Substitutional carbon on the silicon site in sinoite (Si2ON2) (Δμ_i = 0 for all elements, relative to the elemental phases) was studied in rev-vdW-DF2 with HSE06 band edges (remark: not checked against measurements), where its formation energy with Fermi level in mid gap equals 5.47 eV and its most stable charge with Fermi level in mid gap equals 0.00 e.
Interstitial Mn in zinc-blende GaAs (F-43m) (with the pure elements as reservoirs) was studied in HSE06 (remark: a lower state may be missing; a hybrid suits this metal reservoir poorly; not checked against measurements), where its formation energy with Fermi level in mid gap equals 1.05 eV, its most stable charge with Fermi level in mid gap equals 2 e, its formation energy with Fermi level at valence band top (charge +2) equals -0.30 eV and its formation energy with Fermi level at valence band top (charge +1) equals 0.85 eV.